[r2SCAN+rVV10] Ge(110) (Fd-3m)/Cu2SiSe3(010) (Cc) interface: work of separation = 1.67 J/m², shortest distance across = 2.30 Å, interface dipole = -0.108 eV
[r2SCAN+rVV10] Fm-3m RbCl(100) on P-3m1 AgScSe2(0001), fit 2: work of separation = 0.644 J/m², shortest distance across = 2.46 Å, interface dipole = -0.544 eV
[r2SCAN+rVV10] GaP(110) (F-43m)/Mg3Nb6O11(11-20) (P-3m1) interface: work of separation = 0.943 J/m², shortest distance across = 1.95 Å, interface dipole = 1.17 eV
[r2SCAN+rVV10] PtSi(011) (Pnma)/InP(110) (F-43m) interface (remark: this method failed a lab check: work of separation): work of separation = 1.52 J/m²
[r2SCAN+rVV10] BiTaO4(010) (Pnna)/MgAl2O4(111) (Fd-3m) interface: work of separation = 2.76 J/m², shortest distance across = 1.69 Å, interface dipole = 1.38 eV
[r2SCAN+rVV10] Ti3InN(111) (Pm-3m)/Pt2Ge3(100) (Pnma) interface: work of separation = 3.48 J/m², shortest distance across = 2.58 Å, contact potential = -0.124 eV
[r2SCAN+rVV10] F-43m ScPtSb(110) on F-43m InAs(110): work of separation = 1.69 J/m², shortest distance across = 2.59 Å, interface dipole = 0.0392 eV
[r2SCAN+rVV10] MgSe2(100) (Pa-3)/CaTe(100) (Fm-3m) interface: work of separation = 0.756 J/m², shortest distance across = 2.89 Å, interface dipole = 0.903 eV